{"compound": "pristine Ir(111)", "system": "O atom (in CO; bonded to C; one of 2 alike) of reacted Mo(CO)6 (split into C4MoO4 (on Ir) and 2 × CO (on Ir)), 0.98 nm⁻² coverage", "method": "r2SCAN ΔSCF on r2SCAN+rVV10 geometries", "remark": "not checked against measurements; other products may be lower", "O 1s XPS chemical shift (work function of the adsorbate-free surface added) from O bound to C in gas-phase molybdenum hexacarbonyl [eV]": -2.19, "initial-state part of the O 1s shift (relative to O bonded to C in gaseous hexacarbonylmolybdenum, after adding the adsorbate-free surface's work function) [eV]": -0.11, "final-state (screening) part of the O 1s shift (relative to O bonded to C in gaseous hexacarbonylmolybdenum, after adding the adsorbate-free surface's work function) [eV]": -2.08}
{"compound": "amorphous InGaZnO4 cooled from the melt at 3 K/ps", "system": "O atom (of a hydroxyl; neighbours Ga at 1.87 Å (which has 4 O), Zn at 2.00 Å (4 O); H at 0.989 Å; 0.99 Å from the defect) at interstitial H (charge +1; as a hydroxyl; nearest metals Ga at 2.3 Å, Zn at 2.4 Å, Zn at 2.5 Å, Ga at 2.6 Å and Zn at 3.2 Å)", "method": "HSE06 ΔSCF on r2SCAN geometries", "remark": "a learned potential made the glass; without the cell's charged background, about 0.2 eV higher per unit of positive charge", "O 1s core-level shift (CLS) from the mean O binding energy in the pristine film [eV]": 1.52}
{"compound": "amorphous Al2O3 film with TiN(001) top and bottom electrodes and 5.2 × 10¹⁴ cm⁻² of extra oxygen", "system": "O atom (bonded to 3 Al at 1.75 to 1.88 Å; 3.6 Å into the amorphous Al2O3 from the electrode's outer plane) in a stack", "method": "r2SCAN ΔSCF", "remark": "atoms' shifts narrowly missed their lab check; one small model of the interface; the stack has a lower, rebuilt form; the shift's zero is unsure by a few tenths of an eV", "ΔEB(O 1s) relative to the a-Al2O3 average taken 3–5.5 Å from the metal electrode [eV]": -0.75}
{"compound": "low quartz (silicon dioxide)", "system": "C_O center, charge -2, atom: O with 1 Si at 1.54 Å, 1.9 Å from the defect", "method": "r2SCAN ΔSCF", "remark": "such values missed their lab check", "change in oxygen 1s binding energy from its perfect-crystal value [eV]": -5.70, "initial-state contribution to the O 1s core-level shift relative to the perfect crystal [eV]": -5.12, "final-state relaxation contribution to the O 1s BE shift from the perfect-lattice value [eV]": -0.58}
{"compound": "amorphous ZrO2 on amorphous Al2O3", "system": "O atom (bonded to 3 Al at 1.73 to 1.90 Å; 2.2 Å from the defect's centre; 2.0 Å into the amorphous Al2O3 from the interface) at interstitial H (charge -1; 2.0 Å into the amorphous Al2O3 from the interface) in a stack", "method": "HSE06 ΔSCF", "remark": "atoms' shifts narrowly missed their lab check; one small model of the interface; includes a wider rearrangement of the stack; includes this model's interface dipole", "core-level shift (CLS) of O 1s from its mean binding energy inside the pristine (defect-free) amorphous ZrO2 [eV]": 0.46}
{"compound": "periclase (magnesia)", "system": "H_i center, charge +1, atom: O with 1 H at 0.98 Å and 6 Mg at 2.17 to 2.29 Å, 1.0 Å from the defect", "method": "PBEsol ΔSCF on r2SCAN geometries", "remark": "such values missed their lab check; r2SCAN's shift here is over 25% off that measured for like bonds", "change in oxygen 1s binding energy from its perfect-crystal value [eV]": 3.01}
{"compound": "Si0.5Ge0.5(100)(2×1) surface with one hydrogen atom bonded to each end of every dimer", "system": "O atom (in C2H2F3O2; bonded to C, and to Si of the surface) of reacted CF3COOH (turned into C2H2F3O2 (with H from the slab, on Si)), 0.82 nm⁻² coverage", "method": "PBEsol ΔSCF on r2SCAN+rVV10 geometries", "remark": "not checked against measurements; one random arrangement of the alloy; other products may be lower", "O 1s XPS chemical shift referenced to the O atom bonded to C in the free CF3COOH molecule [eV]": -2.61}
{"compound": "amorphous In-Ga-Zn oxide (In:Ga:Zn = 2:3:1)", "system": "O atom (of a hydroxyl; neighbours Ga at 1.90 Å (which has 4 O), Ga at 1.98 Å (3 O); H at 1.003 Å; 1.0 Å from the defect) at interstitial H (charge -1; as a hydroxyl; nearest metals Ga at 2.5 Å, Ga at 2.7 Å, In at 2.8 Å, In at 3.0 Å and Ga at 3.2 Å)", "method": "r2SCAN ΔSCF", "remark": "a learned potential made the glass; it may ionize in a larger cell; metals trap two of the electrons, and in HSE06 such forms are almost never as stable as charge +1; without the cell's charged background, about 0.2 eV higher per unit of positive charge", "O 1s core-level shift (CLS) from the mean O binding energy in the pristine film [eV]": 0.73}